First-principles data

Within r2SCAN, an O atom (bonded to 1 In, 1 Ga and 1 Zn; 3.67 Å from the defect) at interstitial H (charge +1; as a hydroxyl; nearest metals In at 2.4 Å, In at 2.6 Å, Ga at 2.6 Å, Ga at 2.6 Å and Zn at 2.7 Å) in amorphous In-Ga-Zn oxide (In:Ga:Zn = 3:2:1) (remark: such values missed their lab check; a learned potential made the glass; the sign means little, as η is near 1) is found to have a ¹⁷O C_Q of -5.04 MHz and an EFG tensor asymmetry of 0.91. Off-center B on Ta's site in TaSi2 [P6222] was studied in PBEsol + defect scattering theory (remark: not checked against measurements), where its isotropic average of the dilute-limit defect resistivity per at.% equals 61.5 μΩ cm per at.%. Within scalar-relativistic r2SCAN, a single gas-phase pair of neutral He and Lu atoms (lowest-lying electronic state obtained) is found to have a highest occupied molecular orbital (HOMO) energy at r = 0.8 Å of -3.53 eV, a highest occupied molecular orbital (HOMO) energy at r = 0.9 Å of -3.40 eV, a highest occupied molecular orbital (HOMO) energy at r = 1 Å of -3.31 eV, a highest occupied molecular orbital (HOMO) energy at r = 1.1 Å of -3.24 eV, a highest occupied molecular orbital (HOMO) energy at r = 1.2 Å of -3.18 eV and a highest occupied molecular orbital (HOMO) energy at r = 1.3 Å of -3.13 eV. Within r2SCAN+rVV10, a gain peak (mostly the Ge-H stretch of GeH bonded to Ge and two Si) in the infrared difference spectrum (after less before, reacting groups only, field normal to the surface, 20 cm-1 line width) of the step SiH3CH3(g) → SiH2CH3* + H* (at the two atoms of one dimer (bare Ge and bare Ge)) on Si(001)-(2×1) slab with the remaining surface sites passivated by hydrogen (in-plane cell area of 2.4 nm²) (remark: not checked against measurements; this method's intensities are noisy on Si and Ge, and weak ones by twofold or more; the product may have lower forms) is found to have an IR intensity gain per cell, expressed as a single line of equal peak height of 24 km/mol. The etch step (*O)2SiF2 + F(g) → (*O)SiF3 + *O• (F• breaking the Si-O back bond, from the Si side; once the site has reacted with 1 HF) on α-cristobalite SiO2(101) with 4.9 F per nm² (1.63 nm² cell) was studied in r2SCAN+rVV10, where its ZPE correction to E_ads before reaction equals 0.01 eV and its ZPVE correction to ΔE_rxn (product relative to separated reactants) equals 0.03 eV. polar orthorhombic (Pca21) HfO2 with Zr on 75% of the cation sites, with the dopants filling adjacent cation planes in turn, normal to the polar phase's c axis (stress-free, Zr24Hf8O64 cell, uniform polarization reversal with the polar and spacer layers swapping roles) was studied in HSE06 on r2SCAN+rVV10 geometries (remark: not checked against measurements; may be too low, as this method's own top may lie elsewhere; another path to the same state is lower), where its ferroelectric switching barrier equals 50.4 meV per formula unit. The reaction Si-O + HF → Si-F + H-O of one molecule with one Si-O bond in amorphous SiO₂ network averaging 1/6 OH group per Si atom (model stoichiometry Si₃₆O₇₅H₆) (at one 1.62 Å bond picked for a low product, with the attacked Si bonded to 4 O, and the leaving O to 2 Si at an angle of 138° to the bond, in the product) was studied in r2SCAN+rVV10 (remark: the glass is a bond-switching model), where its Si–O distance for the scissile bond (attacked to departing atom) equals 3.14 angstrom, its Si–F_mol distance at the attacked Si equals 1.59 angstrom, its distance between the F of the molecule and the transferred H equals 2.89 angstrom and its O···H distance (leaving atom to transferred atom) equals 0.97 angstrom. An O atom (bonded to 1 In and 2 Ga; 3.00 Å from the defect) at interstitial H (charge -1; as H on metal; nearest metals Zn at 1.6 Å, Ga at 2.6 Å, Ga at 2.7 Å, Ga at 3.1 Å and Ga at 3.1 Å) in amorphous 2:3:1 indium-gallium-zinc oxide was studied in r2SCAN (remark: not checked against measurements; a learned potential made the glass; usually not the lowest form at this charge; without the cell's charged background, about 0.2 eV higher per unit of positive charge; with the core hole its sign may differ), where its O 1s binding energy shift without final-state effects, relative to the O average in the defect-free film equals -0.04 eV and its initial-state O 1s core-level binding energy shift relative to the same atom in the defect-free structure equals -0.01 eV.